At the MACE-MPA-0 (machine-learned potential) level, CoTi2Cu2 (P-3m1) (remark: without LO-TO splitting) shows a highest optical phonon frequency at Γ of 238 1/cm. According to SevenNet-l3i5 (machine-learned potential), the tantalum carbide Ta4C3 (R-3m) (in the unit cell of Hf4C3) has a bulk modulus K of 147 GPa. According to r²SCAN, Zr4AsP3 (Pm-3m) (on the lattice of Am4AsP3) (remark: doubtful) has an electronic DOS in a window of about ±0.2 eV centered on the Fermi energy of 0.631 states/eV per atom. According to rev-vdW-DF2, the niobium molybdenum tungsten selenide Nb2MoWSe8 (Pm) ((001) biaxial strain, ε = -2%) has an electronic DOS in a window of about ±0.4 eV centered on the Fermi energy of 0.451 states/eV per atom, an E_strain of 11.05 meV per atom and an average in-plane stress (σxx + σyy)/2 (tensile > 0) of -4.187 GPa. At the HSE level, tetragonal cesium lead bromide ((001) biaxial strain, ε = +1.2%) shows a calculated energy gap of 2.58 eV. According to HSE, Mg3Hg2ZnTe6 (Cm) has a calculated energy gap of 1.65 eV. At the PBEsol+DMFT level, the vanadium tin sulfide V2Sn3S10 (C2/m) shows a long-time d-shell moment in the paramagnet (maximum over sites) of 0.584 μ_B, a largest unscreened (instantaneous) d-shell local moment of 1.832 μ_B and a quasiparticle mass renormalisation of 1.471. According to GGA-PBEsol, the sodium manganese antimonide NaMnSb2 (P4/nmm) has a net magnetization of 0.00 μB per atom. According to r²SCAN, WMoTl2SrO8 (R3m) has an E_form of -2.21 eV/atom. At the PBEsol+DMFT level, intermetallic TaCo6Al5 (Cmmm) shows a long-time d-shell moment in the paramagnet (maximum over sites) of 0.284 μ_B, a largest unscreened (instantaneous) d-shell local moment of 1.379 μ_B and a quasiparticle mass renormalisation of 1.536. According to GGA-PBEsol, the rubidium zinc phosphide RbZn4P3 (R-3m) has a C33 of 87.87 GPa, a C44 of 25.99 GPa, a Voigt-Reuss-Hill Poisson ratio ν_VRH of 0.248, a polycrystalline P-wave velocity of 4.720 km s⁻¹, a transverse wave speed cT in a polycrystalline solid of 2.734 km s⁻¹ and a Debye temperature ΘD from the average sound velocity of 332.4 K. At the HSE level, BiBaAsO6 (P312) shows a V/N of 15.4 Å^3/atom. At the GGA-PBEsol level, Ga4AlPAs4 (R3m) shows an E_form of -0.35 eV/atom. According to r²SCAN, intermetallic Ti4FeAu3 (P4/mmm) ((110) biaxial strain, ε = -1.5%) has an a-axis lattice constant of 2.915 Å, a lattice constant c of 14.68 Å, a density ρ of 11.16 g/cm^3, a mean nearest-neighbour distance of 2.698 Å, a shortest bond length from Fe to its first coordination sphere of 2.505 Å and a maximum first-shell bond length around iron of 2.562 Å. At the vdW-DF2 level, Zr3Si5C8 (P3m1) (remark: doubtful: it includes the strain energy of another functional's geometry) shows an E_form of -0.10 eV/atom. According to optB86b-vdW, intermetallic NbW2Pt2Al4 (C222) (under 4 GPa pressure) (remark: doubtful: the average over energy may be far from the value at the Fermi level itself, and can even change the other way) has an electronic DOS in a window of about ±0.2 eV centered on the Fermi energy of 0.689 states/eV per atom. At the LDA level, the strontium tin selenide SrSn2Se3 (Immm) (+2.4% axial strain along [010] at fixed cross-section) shows a calculated energy gap of 0.60 eV. At the GGA-PBEsol level, the lithium cadmium gallium telluride LiCd2GaTe4 (I-42m) (remark: doubtful) shows a directionally averaged hole effective mass (harmonic mean) of 0.263 m_e. According to AM05, intermetallic CrGa (Pm-3m) (+1.6% axial strain along [111] at fixed cross-section) has an electronic DOS in a window of about ±0.4 eV centered on the Fermi energy of 0.917 states/eV per atom and a maximum site-projected spin moment of 2.886 μ_B. At the r²SCAN level, SrBaNH (P63mc) shows an E_form of -0.57 eV/atom. At the SCAN level, K2NiF4-type calcium orthogermanate (I4/mmm) ((100) biaxial strain, ε = +1.5%) shows an average electron effective mass of 0.42 m_e. At the WC level, the yttrium titanium fluoride YTiF6 (Fm-3m) ((110) biaxial strain, ε = -1%) shows an electronic DOS in a window of about ±0.2 eV centered on the Fermi energy of 0.854 states/eV per atom, a near-EF spin polarization of 100 % and a maximum site-projected spin moment of 0.877 μ_B. At the AM05 level, intermetallic Hf3FeRh2 (P4/mmm) ((001) biaxial strain, ε∥ = +2.4%, ε⊥ = 0) shows an electronic DOS in a window of about ±0.2 eV centered on the Fermi energy of 0.789 states/eV per atom, a near-EF spin polarization of 19.62 % and a maximum site-projected spin moment of 1.055 μ_B. According to LDA, CrCsSb2S7 (C2) (uud spin arrangement) has a net magnetization of 0.09 μB per atom. According to LDA, the lanthanum lithium cadmium arsenide LaLiCdAs2 (P3m1) ((0001) biaxial strain, ε = +0.75%) (remark: doubtful: the result may owe much to the strain of another method's geometry) has a calculated Eg^dir of 0.785 eV. According to LDA, Al2B2P3As (P3m1) has an E_form of -0.15 eV/atom. According to PET-OMat-S (machine-learned potential), PtMnPb2O6 (R-3) (remark: without LO-TO splitting) has a highest optical phonon frequency at Γ of 538 1/cm. At the GGA-PBEsol level, divanadium phosphide (Pnma) shows an a-axis lattice constant of 6.140 Å, a cell parameter along the b axis of 3.239 Å, a lattice constant c of 7.501 Å, a density ρ of 5.915 g/cm^3 and a mean nearest-neighbour distance of 2.350 Å. At the HSE level, the lanthanum scandium aluminum oxide La2ScAlO6 (C2/m) shows an average electron effective mass of 0.71 m_e. At the LDA level, CsRbK2Sr4Bi4 (I4mm) (+1.6% biaxial strain in the (001) plane) shows a calculated Eg^dir of 0.567 eV. At the HSEsol level, Bi2CdMgNaCs (Pmm2) shows a calculated Eg^dir of 0.259 eV. At the PET-OMat-S (machine-learned potential) level, intermetallic Mn2CoPt2Pd3 (Amm2) shows an E_form of -0.22 eV/atom.